First-principles data

[HSE06 ΔSCF on r²SCAN+rVV10 geometries] bare α-Al2O3(0001), C atom (bonded to 2 H and 2 C) of intact adsorbed EtCOOH, coverage 0.73 per nm² (remark: at best metastable, as a reacted form is lower): C 1s binding energy (referenced to the vacuum level of the adsorbate-free surface, calibrated to one measured line) = 291.32 eV
[r²SCAN ΔSCF on r²SCAN+rVV10 geometries] (0001) face of ruthenium with 25% of its hcp hollows filled by oxygen in a 2×2 superstructure, C atom (bonded to H, 2 C and Ru; one of 7 alike) of intact adsorbed Ru(EtCp)2, coverage 0.99 per nm² (remark: its lab check passed, but had no case like this; the hole is probably overscreened in this small cell): Fermi-referenced C 1s XPS binding energy calibrated to a single measured peak = 284.69 eV
[HSE06 ΔSCF on r²SCAN+rVV10 geometries] low-cristobalite SiO2 (101) facet terminated by single silanols at 4.9/nm², C atom (in C2H6AlO; bonded to 2 H, C and Al) of the adsorbed product of the step O-AlEt2* + H2O → O-AlEt(OH)* + C2H6 (earlier: AlEt3 monomer binds at O-H and loses Et as C2H6), coverage 0.61 per nm² (remark: its lab check passed, but had no case like this; the product may have lower forms): C 1s binding energy (referenced to the vacuum level of the adsorbate-free surface, calibrated to one measured line) = 289.13 eV
[HSE06 ΔSCF on r²SCAN+rVV10 geometries] Si(100)-(2×1) with two H atoms per dimer, one at each end, C atom (in C4F5; bonded to 2 F and C; 3.4 Å above the adsorbate-free surface's top heavy atom) of reacted hexafluorobutadiene (split into C4F5 (on Si) and F (on Si)), coverage 0.85 per nm² (remark: its lab check passed, but had no case like this; other products may be lower; less sure, as electrons probably drifted into a level that the hole pulls down): C 1s binding energy (referenced to the vacuum level of the adsorbate-free surface, calibrated to one measured line) = 293.90 eV
[RPBE ΔSCF on r²SCAN+rVV10 geometries] bare RuAl (110) substrate, C atom (bonded to 3 H and N; one of 3 alike) of intact adsorbed NMe3, coverage 1.00 per nm² (remark: its lab check passed, but had no case like this): Fermi-referenced C 1s XPS binding energy calibrated to a single measured peak = 285.74 eV
[PBEsol ΔSCF on r²SCAN+rVV10 geometries] β-Si3N4(10-10) (4.5 NH2/nm², 4.5 NH/nm²), C atom (in C6H18HfN3; bonded to 3 H and N; one of 6 alike) of the adsorbed product of the step N-H* + Hf(NMe2)4 → N-Hf(NMe2)3* + HNMe2, coverage 0.76 per nm² (remark: its lab check passed, but had no case like this; the product may have lower forms): C 1s binding energy (referenced to the vacuum level of the adsorbate-free surface, calibrated to one measured line) = 289.42 eV
[RPBE ΔSCF on r²SCAN+rVV10 geometries] gaseous triethylphosphine (PEt3), C atom (bonded to 3 H and C; one of 3 alike), isolated molecule: carbon 1s ionisation energy referred to the vacuum level and calibrated against one measured line = 290.43 eV, carbon 1s core-electron binding energy shift (ΔCEBE) from C bonded to 4 H in gaseous CH4 = -0.41 eV
[PBEsol ΔSCF on r²SCAN+rVV10 geometries] gaseous butylamine (BuNH2), C atom (bonded to 2 H and 2 C; C-C 1.52 Å), isolated molecule: carbon 1s ionisation energy referred to the vacuum level and calibrated against one measured line = 290.64 eV, carbon 1s core-electron binding energy shift (ΔCEBE) from C bonded to 4 H in gaseous CH4 = -0.20 eV
[PBEsol ΔSCF on r²SCAN+rVV10 geometries] amorphous HfO2 with a surface OH density of 6.7 nm⁻², C atom (bonded to 2 H, N and C) of intact adsorbed BuNH2, coverage 0.84 per nm² (remark: its lab check passed, but had no case like this; one small patch, and a learned potential made the glass): C 1s binding energy (referenced to the vacuum level of the adsorbate-free surface, calibrated to one measured line) = 290.58 eV
[PBEsol ΔSCF on r²SCAN+rVV10 geometries] 0.5 ML O(3-fold hollow)/Mo(110)-(2×1), C atom (in C5HF6O2; bonded to H and 2 C) of reacted hexafluoroacetylacetone (enol) (split into C5HF6O2 (on Mo) and H (on O)), coverage 0.89 per nm² (remark: its lab check passed, but had no case like this; other products may be lower): Fermi-referenced C 1s XPS binding energy calibrated to a single measured peak = 284.25 eV
[PBEsol ΔSCF on r²SCAN+rVV10 geometries] gaseous diethyltellurium (TeEt2), C atom (bonded to 3 H and C; one of 2 alike), isolated molecule (remark: its lab check passed, but lacked some of these elements): carbon 1s ionisation energy referred to the vacuum level and calibrated against one measured line = 290.65 eV, carbon 1s core-electron binding energy shift (ΔCEBE) from C bonded to 4 H in gaseous CH4 = -0.19 eV
[PBEsol ΔSCF on r²SCAN+rVV10 geometries] pristine cobalt (0001) substrate, C atom (in C7H10Pt; bonded to 3 H and Pt) of reacted Pt(MeCp)Me3 (split into C7H10Pt (on Co) and 2 × CH3 (on Co)), coverage 1.19 per nm² (remark: its lab check passed, but had no case like this; other products may be lower): Fermi-referenced C 1s XPS binding energy calibrated to a single measured peak = 283.33 eV